N,N'-diisopropyl-N'',N''-dimethylguanidine adsorbed on α-cristobalite SiO2(101) with 4.9 single silanols per nm², coverage 0.61 per nm², reacted: C9H22N3 (with H from the surface, unbound); r²SCAN+rVV10 (remark: this method missed its lab check; other products may be lower); reactive adsorption energy from the gas (negative if exothermic) -1.52 eV
gas-phase dissociation HCOOMe⁻ (in loosely held pieces) → CH3OCO + H⁻, parent molecule: methyl formate; ωB97M-V//ωB97X-D3(BJ) (remark: not checked against measurements; the ion is at best metastable); reaction energy for dissociation at 0 K 3.25 eV
EtOH adsorbed on fluorinated rutile SnO2(110), with 4.7 terminal F and 4.7 bridging F per nm², 0.78 intact molecules per nm²; r²SCAN+rVV10; total Bader charge summed over the adsorbate atoms, net of nuclear charge 0.14 e; adsorbate-induced shift of the vacuum level -1.01 eV
the gas-phase dissociative electron attachment e⁻ + SnMe3(OCH2CF3) → SnMe2(OCH2CF3) + CH3⁻; r²SCAN-D4//ωB97X-D3(BJ) (remark: not checked against measurements); thermochemical onset at 0 K 2.78 eV
diamond cubic Si (Fd-3m), vacancy of Si next to a vacancy of Si, net spin 1 μB at charge +1 and 0 μB at charge 0; hybrid DFT (HSE06) (remark: may be a broken-symmetry spin state; such barriers missed their lab check, and real ones can be far lower); classical h⁺ capture barrier (CCD curve crossing, q_initial = 0) 0.13 eV; Eb (Marcus), hole capture, q = 0 0.01 eV
amorphous In-Ga-Zn-O (In:Ga:Zn = 1:3:2), O atom (bonded to 1 In and 2 Ga; 3.19 Å from the defect) at interstitial H (charge -1; as a hydroxyl; nearest metals Zn at 2.6 Å, In at 2.6 Å, In at 2.7 Å, Ga at 3.0 Å and Ga at 3.1 Å); DFT (r2SCAN) (remark: not checked against measurements; a learned potential made the glass; metals trap two of the electrons, and in HSE06 such forms are almost never as stable as charge +1; without the cell's charged background, about 0.2 eV higher per unit of positive charge; with the core hole its sign may differ); initial-state O 1s binding energy relative to the average for oxygen in the defect-free film 0.77 eV; ΔEB(O 1s, initial state) with respect to the same site in the defect-free cell -0.06 eV
heavily hafnium-doped β-Ga2O3 (C2/m) with dopants occupying 4.17% of the gallium sites (1.6×10²¹ atoms/cm³), dopants: neutral and periodic, site neighbors: 6 O, lattice: undoped r2SCAN, site symmetry: m, SOC: off; DFT (r2SCAN) (remark: not checked against measurements); height of the Fermi level above the conduction band bottom in the undoped crystal with the same free-electron density and a uniform neutralising background 1.364 eV
an isolated pair of neutral Be and Ca atoms, lowest electronic state found, relative to the separate atoms; scalar-relativistic ωB97M-V (remark: not checked against measurements); potential energy of interaction with the atoms 1.3 Å apart 10.15 eV; potential energy of interaction with the atoms 1.4 Å apart 7.905 eV; potential energy of interaction with the atoms 1.5 Å apart 6.365 eV; potential energy of interaction with the atoms 1.6 Å apart 5.218 eV; potential energy of interaction with the atoms 1.8 Å apart 3.573 eV; potential energy of interaction with the atoms 2 Å apart 2.562 eV
[Ni(C2H3N)(H2O)5]²⁺ dissolved in water, octahedral, triplet, ligand bound by 1 N; ligand, in any protonation state: acetonitrile; B3LYP-D4/C-PCM with no outer waters; largest harmonic wavenumber 3823 1/cm
W (Im-3m), Mg on W's site at the 1/2⟨111⟩ screw dislocation, Burgers vector 1/2⟨111⟩, line along ⟨111⟩, one defect per 8.2 Å of line; DFT (PBEsol) (remark: the same calculation in r2SCAN missed its lab check); defect–dislocation interaction energy, with attraction counted as positive 0.43 eV
a-InGaZnO4 (cooling rate 270 K/ps), O atom (neighbours Zn at 1.93 Å (which has 4 O), Zn at 1.99 Å (5 O), Zn at 2.03 Å (6 O), In at 2.09 Å (5 O)), quenched structure 7, no defects; DFT (r2SCAN) (remark: not checked against measurements; a learned potential made the glass); initial-state O 1s binding energy relative to the average for oxygen in the defect-free film -0.05 eV
titanium diboride (P6/mmm), tungsten diffusion by exchange with a vacancy, Ti-site substitutional–vacancy pair, vacancy also on the Ti site; PBEsol on r²SCAN geometries (remark: the same calculation in r2SCAN missed its lab check; may not be converged with the cell's size); activation energy for diffusion with a frozen-in vacancy concentration 7.40 eV
O interstitial in amorphous In2O3, at a site where it rests at charge 0 as a peroxide ion, with O bonded to In at 2.15 Å, In at 2.40 Å, and O bonded to In at 2.20 Å, In at 2.23 Å, In at 2.26 Å, Fermi level at the conduction band minimum, against ½O2; hybrid DFT (HSE06) (remark: a learned potential made the glass; not checked against measurements, and a related check on crystals missed; one site in one model); charged-state formation energy (q = 0) 0.99 eV; charged-state formation energy (q = -2) 0.21 eV
gas-phase ion-pair formation e⁻ + PtMe2(cod) → PtMe(cod)⁺ + CH3⁻ + e⁻, cod: 1,5-cyclooctadiene; ωB97M-V//ωB97X-D3(BJ) (remark: not checked against measurements); thermochemical onset at 0 K 8.91 eV
loss of a C atom from CCC(C)CCHC(C)O* to the Ru(10-11) surface, leaving CCC(C)CCHCO* + C*; optB88-vdW//rev-vdW-DF2 (remark: the same calculation in rev-vdW-DF2 missed its lab check); activation energy from the adsorbed reactant 0.89 eV
the gas-phase protolysis In(CH3)3 + HI → In(CH3)2I + CH4; ωB97X-D3(BJ); reaction entropy ΔSr (298 K, 1 bar) -19.1 J/(mol K); reaction zero-point energy change ΔE_ZPE 14.6 kJ mol⁻¹
an O vacancy with added 2 H near the interface of amorphous Al2O3 on bixbyite In2O3(001), 0.1 Å into the amorphous Al2O3 from interface 1; DFT (r2SCAN) (remark: one site in one model; one charge is only metastable; the passivant doesn't stay bonded at the defect; its depth differs with its charge; the same calculation in HSE06 missed its lab check); +2/+1 thermodynamic transition level with respect to the VBM of bixbyite In2O3 5.19 eV; +2/0 thermodynamic transition level with respect to the VBM of bixbyite In2O3 2.82 eV
amorphous In-Ga-Zn-O (In:Ga:Zn = 3:1:1), Zn atom (bonded to 4 O; 2.68 Å from the defect) at interstitial H (charge -1; as a hydroxyl; nearest metals In at 2.5 Å, Zn at 2.7 Å, In at 2.7 Å, In at 2.8 Å and In at 3.1 Å); HSE06 on r²SCAN geometries (remark: such values missed their lab check; a learned potential made the glass; it may ionize in a larger cell; metals trap two of the electrons, and in HSE06 such forms are almost never as stable as charge +1; includes a lasting rearrangement of the glass); C_Q(⁶⁷Zn) 20.9 MHz
amorphous Ga-Zn oxide (Ga:Zn = 1:5), O atom (bonded to 5 Zn; 3.81 Å from the defect) at an O vacancy (charge +2; the missing O was bonded to 1 Ga and 2 Zn; nearest metals Zn at 2.0 Å, Ga at 2.0 Å, Zn at 2.5 Å, Zn at 3.2 Å and Ga at 3.2 Å); DFT (r2SCAN) (remark: such values missed their lab check; a learned potential made the glass); ¹⁷O quadrupole coupling C_Q (eQV_zz/h) -1.03 MHz; ηQ 0.87
Sn:HfO2, tetragonal P42/nmc, 3.12% cation-site substitution with 3.12% O-site vacancies that are not charge-compensated, 0 GPa, Hf31SnO62 quasirandom supercell, single configuration; DFT-LDA (remark: the same calculation in r2SCAN+rVV10 missed its lab check); energy referenced to the polar Pca21 structure 36.9 meV per formula unit
the aqueous equilibrium [Ga(H2O)6]³⁺ + C4H5NO4²⁻ ⇌ [Ga(C4H5NO4)(H2O)3]⁺ + 3 H2O, ligand, in any protonation state: iminodiacetate; ωB97M-V/SMD//B3LYP-D4 with 12 explicit outer waters plus a DLPNO-CCSD(T) correction found without them (remark: the same calculation in ωB97M-V/SMD missed its lab check; the method's mean absolute error on like measurements is 2.3 log units; a structure keeps a stray imaginary mode); log10 K_assoc at T = 25 °C 21.9
bare NiSi (010) substrate (Pnma axes, b < a, c), C atom (bonded to 3 H and In; one of 2 alike) of intact adsorbed InMe3, θ = 0.89 nm⁻²; r²SCAN ΔSCF on r²SCAN+rVV10 geometries (remark: not checked against measurements; the thin slab distorts; the surface is metastable, as it has a lower form; partly dissociated, with a bond stretched by over 18%; at best metastable, as a reacted form is lower); ΔEB(C 1s) relative to gas-phase TMIn (C bound to 3 H and In), with Φ of the adsorbate-free surface added to the adsorbate's EB -1.36 eV; initial-state part of the C 1s shift (relative to C bonded to 3 H and In in gaseous InMe3, after adding the adsorbate-free surface's work function) 0.59 eV; final-state (screening) part of the C 1s shift (relative to C bonded to 3 H and In in gaseous InMe3, after adding the adsorbate-free surface's work function) -1.95 eV
B-doped Ge (Fd-3m, 6.8×10²⁰ cm⁻³, 1.56 at.% substitutional B), ordered neutral dopants, r2SCAN lattice parameters of the pristine host, site symmetry -43m; DFT (r2SCAN) (remark: not checked against measurements); ⟨dNN⟩ around B 2.165 Å; B off-center displacement 0.00 Å; mean radius R1 of the replaced atom's first coordination shell in the dopant-free host 2.458 Å
gaseous TaMeCl4, name: tetrachloro(methyl)tantalum; ωB97X-D3(BJ); largest ∠Cl–Ta–Cl 173 deg